First-principles data

Na₂PdC₂ in P-3m1, (10-10) facet; DFT (r2SCAN); surface energy σ: 0.35 J/m²
BeGeSi₂₉N₄₀ in Pm, (010) facet; DFT (r2SCAN); surface energy σ: 2.37 J/m²
BiCu₂SbSe₂S₂ in Pmn2₁, (103) facet; r²SCAN+D4; surface energy σ: 0.45 J/m²
WCo6Ga in Fm-3m, (110) surface; DFT (r2SCAN); surface energy σ: 2.48 J/m²
SrMoS4 in C2/m; vdW-DF3-opt2; magnetic moment per atom: 0.00 μ_B/atom
BaSrMgMoO₆ in F-43m, (110) facet; DFT (r2SCAN); surface energy σ: 1.11 J/m²
ZrMnGe in I4/mmm; DFT (r2SCAN); bulk modulus K: 114 GPa
Ir₆In₃SbS₄ in P2/m; hybrid DFT (HSE06); magnetic moment per atom: 0.00 μ_B/atom
antimony sulfobromide (SbSBr) in Pnma; hybrid DFT (HSE06); theoretical band-gap energy: 2.39 eV [measured: band gap = 2.22 eV (SbSI type)]
TaCu₃Po₃Se in Cm; DFT (r2SCAN); formation energy from the elements: -0.01 eV atom⁻¹
Li₂Mg(CO₃)₂·2H₂O in P2₁/c; r²SCAN+rVV10; shear modulus: 34 GPa; modulus of elasticity: 86 GPa
Zn₅O₄F₂ in Cm; a fit to the RPA's screening (on r²SCAN's bands); range-separation parameter: 1.34 Å⁻¹
Nb₂TeSe₃I₄ in P1; r²SCAN+D4; formation energy from the elements: -0.64 eV atom⁻¹
ordered Hg₀.₅Cd₀.₅Te₀.₂₅S₀.₇₅ in Cmm2; the study of doping limits (r²SCAN+rVV10, against HSE06's band edges); depth of the n-type pinning level below the bottom of the conduction band: -0.49 eV
LiZr₂Pd₂ in I4/mmm, H interstitial defect (Hᵢ); DFT (r2SCAN); Eb of one added H atom: 0.70 eV; V(host + one H atom) − V(host): 3.1 Å³; change in the cell's net magnetic moment due to a single hydrogen interstitial: 0.00 μ_B
CaPt₂Sn₃ in Pn-3m; DFT (PBEsol); formation energy from the elements: -0.69 eV atom⁻¹
ordered Sn₁.₂₅Ge₀.₇₅O₃ in R-3, substitutional N impurity at the O site (NO); r²SCAN+rVV10, against HSE06's band edges; acceptor charge transition level referenced to the VBM: 0.78 eV; deepest-level depth for N: 0.78 eV
LaYAl₄ in F-43m; DFT (r2SCAN); shear modulus: 51 GPa; modulus of elasticity: 125 GPa
BaCaSiO₄ in Pnma; hybrid DFT (HSE06); theoretical minimum direct energy gap: 6.08 eV
CaHfGeO₅ in C2/c, (100) facet; DFT (r2SCAN); surface energy σ: 0.92 J/m²
sodium hexafluorobismuthate (NaBiF₆) in R-3; HSEsol; theoretical minimum direct energy gap: 5.75 eV; theoretical SOC-corrected band gap: 5.78 eV; density: 4.06 g/cc; energy relative to competing phases: -95 meV atom⁻¹
Pr₃SbSe₃ in R3c; DFT (r2SCAN); average volume per atom: 27.6 A^3/atom
Ba₂Pd₃PtTl₂In₂ in P-4m2; DFT (r2SCAN); average volume per atom: 25.3 A^3/atom
OsTeS in P2₁3, (100) facet; r²SCAN+rVV10; IP: 5.02 eV